Simulation summary

When RuAl [Pm-3m] ([221] tensile deformation with full transverse and shear relaxation) is calculated with DFT (r2SCAN) (remark: run without spin, though a magnetic state lies lower at the highest stress; past the first instability in r2SCAN), the shortest Ru–Al bond length at peak stress among bonds present in the unstrained crystal is 2.52 Å, the d$_{max}$(Ru–Al) at peak stress over pairs that are neighbors at zero strain is 3.03 Å, the smallest ruthenium–ruthenium separation at maximum stress between atoms that were neighbours at zero strain is 2.97 Å, the length of the longest original Ru–Ru bond at the stress maximum is 3.15 Å, the smallest aluminum–aluminum separation at maximum stress between atoms that were neighbours at zero strain is 2.97 Å and the length of the longest original Al–Al bond at the stress maximum is 3.15 Å. We ran DFT (r2SCAN) on the L12 Al$_{3}$Sc Σ5 (210)[001] symmetric tilt boundary with Ru replacing Al (solute coverage 0.89 atoms/nm²) and found that its minimum Ru-Al internuclear distance is 2.44 Å, its minimum Ru-Sc internuclear distance is 3.00 Å and its normal expansion relative to the clean grain boundary is -0.08 Å. When the Σ3 (112) symmetric tilt grain boundary about the [1-10] axis in CsCl-type NiAl, with Ru substituting for Al (solute coverage 2.49 atoms/nm²) is calculated with DFT (r2SCAN) (remark: a lower, rearranged form isn't counted; the solute changed the boundary's structure), the minimum Ru-Al internuclear distance is 2.43 Å, the minimum Ru-Ni internuclear distance is 2.56 Å, the net Bader charge of the Ru solute atom is -1.50 e and the normal expansion relative to the clean grain boundary is 0.00 Å.